| Crystal | Symmetry | Case | Theory | Remark | Result |
|---|---|---|---|---|---|
| ordered Hg₀.₄Cd₀.₄Zn₀.₂Te | I4̄m2 | - | r2SCAN+rVV10 | - | mass per unit volume 6.61 g/cc; decomposition energy (negative if stable) 11 meV atom⁻¹; cohesive energy per atom 2.18 eV/atom |
| Y₃Fe₅Al₁₉ intermetallic | Cmcm | - | r²SCAN | - | volume 16.4 A^3/atom |
| Sc₃In₅ intermetallic | Cmmm | (221) facet | r²SCAN | - | work function φ 4.02 eV |
| KErW₂O₈ (potassium erbium tungsten oxide) | C2/c | - | r²SCAN | - | mass per unit volume 7.51 g/cc; decomposition energy (negative if stable) -43 meV atom⁻¹ |
| Sc4Bi3Te | Cmmm | (010) surface | GGA-PBEsol | - | surface energy 0.54 J m⁻² |
| Ag₁₆Al₁₅SbTe₈Se₂₄ | P1 | (112) facet | r²SCAN | - | surface energy 0.35 J m⁻² |
| InRhO₃ perovskite | - | - | r²SCAN | - | formation energy -1.33 eV/atom |
| In₄SnBi₄ intermetallic | I4/m | - | r2SCAN+rVV10 | - | mass per unit volume 9.09 g/cc; decomposition energy (negative if stable) 131 meV atom⁻¹; cohesive energy per atom 2.60 eV/atom; electronic DOS g(EF) 0.56 per eV per atom |
| Mg₃O(OH)₄ | P3̄m1 | - | r2SCAN+U, scaled to measurement | - | r2SCAN+U-derived photon energy of Mn(II) emission 1.64 eV |
| CsAuI₂Cl | I4/mmm | - | HSE | - | calculated VBM–CBM gap 0.82 eV |
| La₂Ru intermetallic | Pnma | - | r²SCAN | - | formation energy -0.32 eV/atom |
| NbIrSi (niobium iridium silicide) | Pnma | (210) facet | the study of adsorption in HSE06 (starting from r2SCAN's structures) | - | CO adsorption energy (HSE06) -2.048 eV |
| KNdTe₄ (potassium neodymium telluride) | P4/nbm | - | HSE | 4f levels left out | calculated VBM–CBM gap 0.79 eV |
| CdZn4Se5 | R3m | - | r2SCAN+rVV10 | - | modulus of rigidity 25 GPa; elastic modulus 66 GPa |
| Zn₃NiSn₄P₁₆O₄₈ | P1 | - | HSE | - | calculated VBM–CBM gap 4.23 eV |
| CuFeO(PO₄) | Pnma | - | r2SCAN+U | - | modulus of rigidity 61 GPa; elastic modulus 161 GPa |
| K2NiF4-type Ba₂SnO₄ | - | - | HSE06 with spin-orbit coupling where it matters, at 300 K | - | density of states effective mass for electrons mde with the HSE06 hybrid functional 0.38 m0 |
| ZrTi₂O₆ (zirconium titanium oxide) | P1 | - | r2SCAN+U | - | formation energy -3.45 eV/atom |
| SrGa₂As₂ (strontium gallium arsenide) | P6₃/mmc | - | r²SCAN | - | volume 24.4 A^3/atom |
| HfBe₂ intermetallic | P6/mmm | (101̄1) facet | r²SCAN | on (10−11), O next to Hf, H to Be and Hf | r²SCAN barrier height ΔE‡ for dissociating adsorbed H₂O 0.35 eV; final-state energy for H₂O dissociation onto adjacent sites (r2SCAN) -2.45 eV; transition-state energy ETS for dissociative adsorption of H₂O (r²SCAN) -0.765 eV |
| Ca2Zr3O8 | C2/m | - | DD-r2SCANH with spin-orbit coupling | - | calculated VBM–CBM gap 6.69 eV |
| YMoN₂ (yttrium molybdenum nitride) | Pnma | dilute B solute | r²SCAN | - | ΔH_sol(B on N site) 1.06 eV; heat of solution of boron on the nitrogen sublattice at the solubility limit 2.49 eV; volume change per B atom substituting for N 4.4 Å³ |
| TaNb₅C₆ (tantalum niobium carbide) | C2/m | - | r²SCAN | - | elongation of the equilibrium crystal shape 1; equilibrium crystal shape (ECS) flatness 1; mean surface energy of the equilibrium morphology 1.586 J m⁻²; formation energy of a 5 nm nanoparticle -0.481 eV/atom; sphericity (Wulff construction) 0.81 |
| AlSbI₆ | P2₁/m | (111̄) facet | r2SCAN+rVV10 | perhaps lowered by a distortion | surface energy 0.01 J m⁻² |